First-principles data

HISS + one-dimensional multiphonon theory with HSE06 coupling gives Ni incorporated on the Hf sublattice (Ni_Hf) in monoclinic HfO2 (total spin moment of 2 μB in the 0 charge state and 1 μB in the -1 charge state) (remark: the spin is unsure; a lower electronic state was found; the host also self-traps holes; from an extrapolated curve; near or past the s-wave limit, so it only shows fast capture; such values missed their lab check badly, and real capture can be far faster) a direct MPE hole capture cross section at 300 K (initial charge -1) of 4.1e-13 cm².
ωB97X-D3(BJ) predicts that gaseous W(CO)4(PH3) (name: tetracarbonyl(phosphine)tungsten) has a widest angle at tungsten between W–C and W–P bonds of 179 deg.
r²SCAN predicts that Nb incorporated on the Ga sublattice (Nb_Ga) in ZnInGaO4 (space group R3m) has a dNN(Nb–O) at q = +2 of 1.89 Å, a displacement of Nb from the lattice site in charge state +2 of 0.00 Å, a dNN(Nb–O) at q = +1 of 1.88 Å and a displacement of Nb from the lattice site in charge state +1 of 0.10 Å.
HSE predicts that a vacancy on the C sublattice next to As incorporated on the Si sublattice (V_C–As_Si) in 4H-SiC (space group P6_3mc) (4H polytype, charge 0, spin 1/2, on the hexagonal site of Si and the quasi-cubic site of C, about Cs symmetry, nucleus: As with 3 C at 1.97 to 2.01 Å, part of the defect, 3.07 Å from the atom with the most spin) (remark: the isotropic part lacks core polarization; in a test radical the isotropic part was over 25% off the all-electron value) has a ⁷⁵As principal hyperfine coupling constant of smallest magnitude of 8.71 MHz, an arsenic-75 hyperfine tensor eigenvalue with the middle absolute value of 25.1 MHz and a largest-magnitude principal value of the ⁷⁵As hyperfine tensor of 37.8 MHz.
B3LYP-D4/C-PCM with 12 explicit outer waters gives aqueous [Ta(SO4)2(OH)(H2O)3] (dodecahedral, singlet, ligand bound by 4 sulfuryl O; ligand, in any protonation state: sulfate) a mean bond length from Ta to the ligand's sulfuryl O of 2.163 Å, an average tantalum–hydroxide bond distance of 1.944 Å, a mean tantalum–oxygen distance for inner-sphere water ligands of 2.126 Å, a total number of HBs donated to the outer solvating waters of 6 and a number of H-bonds accepted by the solute from the outer waters of 2.
PBE0-D3(BJ)/SMD//B3LYP-D4 with 12 explicit outer waters gives the aqueous equilibrium [Au(H2O)4]³⁺ + C3H3N2⁻ ⇌ [Au(C3H4N2)(OH)(H2O)2]²⁺ + H2O (ligand, in any protonation state: pyrazole) (remark: the same calculation in ωB97M-V/SMD missed its lab check; the method's mean absolute error on like measurements is 2.2 log units) a binding constant expressed as log10 K at 25 °C of 25.5.
RPBE//rev-vdW-DF2 gives NO adlayer on the Si-terminated Mo3Si (110) facet (simulation cell of 1.35 nm² in the surface plane) (remark: not checked against measurements; the surface itself rearranges) an E_ads per adsorbate at 11.8 nm⁻² (average, negative = bound) of -1.21 eV, an E_ads per adsorbate at 13.3 nm⁻² (average, negative = bound) of -0.98 eV and an E_ads per adsorbate at 14.0 nm⁻² (average, negative = bound) of -0.90 eV.
r2SCAN+rVV10 predicts that SF6 adsorbed on the bare (0001) facet of Ru (non-dissociative adsorption, θ = 0.99 nm⁻²) (remark: at best metastable, as a reacted form is lower in r2SCAN+rVV10) has a surface deformation energy of 0.00 eV, a deformation energy of the adsorbate of 0.00 eV, an interaction term of the adsorption energy, with adsorbate and surface in their deformed geometries of -0.31 eV and a dispersion component of the adsorption energy from the nonlocal correlation functional of -0.26 eV.
GGA-PBEsol predicts that Mo self-diffusion along the coincidence interface of Mo(110) with bcc Ta(110) (9:8 coincidence cell, rotation angle 19.5°, Ta strained by 1.1% and 1.1%) (remark: the same calculation in r2SCAN missed its lab check; an idealized interface; metastable, as the host can rebuild around the defect; the defect probably lies lower away from the interface; an atom of the conductor has entered the other material) has a self-interstitial formation energy E_f^SIA of Mo of 7.98 eV.
one-shot HSE06 on r2SCAN+rVV10 orbitals and geometries predicts that a free-standing (011) film of 8 cation layers cut from polar orthorhombic (Pca21) Hf0.5Zr0.5O2 (polar axis c, Hf and Zr in alternate planes, 1×2 cell, with 1 × (O²⁻ added on the positive face and O²⁻ taken off on the negative face) per 75 Å² cell) (remark: not checked against measurements; rough, as the bare film leaves this phase) has a total-energy difference from the pristine slab per charge pair introduced at the surfaces (negative = stabilizing) of 2.706 eV.
optB88-vdW//rev-vdW-DF2 predicts that atomic H adsorbed on Rh(111) precovered with 7.0 SiCl per nm² (1.01 nm² cell) (remark: the same calculation in rev-vdW-DF2 missed its lab check on clean surfaces) has a formation energy with H2(g) as the reference state of -0.36 eV and an E_ads − E_ads(clean surface), positive if weaker of 0.10 eV.
r²SCAN predicts that an In atom (bonded to 4 O and 1 H; to 5 O without the defect; 2.05 Å from the defect) at an O vacancy holding one H (charge -1; as H on metal; the missing O was bonded to 2 In, 1 Ga and 1 Zn; nearest metals In at 2.1 Å, Zn at 2.1 Å, Ga at 2.1 Å, In at 2.2 Å and Zn at 3.3 Å) in amorphous oxide with a metal composition of In:Ga:Zn = 2:1:3 (remark: such values missed their lab check, which had only other elements; a learned potential made the glass; metals trap two of the electrons, and in HSE06 such forms are almost never as stable as charge +1; includes a lasting rearrangement of the glass) has a ¹¹⁵In quadrupole coupling C_Q (eQV_zz/h) of -332 MHz and an EFG asymmetry parameter η of 0.12.